According to r²SCAN+rVV10, a surface Co atom (bonded to 7 Si, and to Ge of the adsorbate; 0.4 Å below the adsorbate-free surface's top heavy atom) beside reacted GeCl4 (split into Cl3Ge (on Co and Si) and Cl (on Co and Si)) on clean CoSi2(111) with the surface stacking sequence Si/Co/Si (at a coverage of 0.91/nm²) (remark: other products may be lower) has a minimum Co–Si bond length of 2.26 Å, a d_max(Co–Si) of 2.50 Å and a Co–Ge(ads) bond length of 2.24 Å.